First-principles data

Task: estimate the SevenNet-0 (machine-learned potential) result for Na3TaSeS3 in Cm, no. 8.
Answer: formation enthalpy -1.1 eV/atom

Q: What does r²SCAN give for Cu2ZnSnSeTe3 in Cm (+1% biaxial strain in the (001) plane)?
A: The longest Se bond length in the first coordination shell is 2.633 angstrom and the strain perpendicular to the (001) plane is -1.175 %.

Q: What does LDA give for the magnesium scandium selenide MgSc2Se4 in I-42m, no. 121 (remark: without LO-TO splitting)?
A: The highest optical phonon frequency at Γ is 305 cm⁻¹.

Q: What does TPSS give for the cobalt sulfide CoS in P6_3/mmc, no. 194 (same cell size and shape as TaS)?
A: The net magnetization is 0.7 μB/atom.

Q: What does SevenNet-0 (machine-learned potential) give for the sodium indium tin fluoride NaInSnF6 in P312, no. 149?
A: The volume is 19 Å³ per atom.

Task: estimate the HSE06 result for CsSiS3 in P-1, no. 2 (under uniaxial strain of +1.5% in the [100] direction).
Answer: calculated E_g (direct) 3.566 eV

Q: What does r²SCAN give for GaBNP in P3m1, no. 156 (P = 4 GPa) (remark: without LO-TO splitting)?
A: The highest optical phonon frequency at Γ is 891 cm⁻¹.

Task: estimate the PET-OMAD-S (machine-learned potential) result for Ga4AlInAs2Sb4 in C2, no. 5.
Answer: polycrystalline P-wave velocity 4.067 km s⁻¹, transverse wave speed c_T in a polycrystalline solid 2.267 km s⁻¹ and Θ_D (elastic) 249.0 K

Q: What does r²SCAN give for L12 TaRh3 in Pm-3m (+1.2% uniaxial strain along [001])?
A: The ρ is 14.03 g/cc, the nearest-neighbor distance averaged over all atoms is 2.722 angstrom, the minimum distance from Rh to its nearest neighbors is 2.722 angstrom, the longest Rh bond length in the first coordination shell is 2.744 angstrom and the avg. transverse strain ε_T is -0.358 %.

Q: What does PBEsol give for intermetallic Sc2AgSn in Fm-3m, no. 225 (remark: doubtful: two programs disagree under PBEsol)?
A: The intrinsic resistivity at 300 K is 95 uOhm cm.

Q: What does HSE06 give for the barium strontium oxide Ba3SrO8 in Imm2, no. 44?
A: The bulk modulus B_0 is 54 GPa.

Task: estimate the PET-OMAD-S (machine-learned potential) result for intermetallic Ba3Mg2ZnCu6 in C2/m, no. 12.
Answer: volume 23 Å³ per atom